Computed values

PBE+U run on Ag₂Cr₉CuO₁₆ in P4̄m2 finished: magnetic moment per atom = 0.9 μB per atom
PET-OMat-S (machine-learned potential) run on Co₂FeSi₆ in P3̄m1, +2% axial strain along [0001] at fixed cross-section finished: total energy per atom referenced to zero strain = 3.107 meV per atom, longitudinal stress in uniaxial tension (+) or compression (−) = 3.822 GPa
PBE run on BiCd₂Cl in R3̄m finished: cell volume per atom = 29 A^3/atom
PBEsol run on AuCuGa4 in Pmn21 (remark: doubtful: the average over energy may be far from the value at the Fermi level itself, and can even change the other way) finished: mean density of states in a window of roughly ±0.4 eV centred on EF = 0.298 states/eV per atom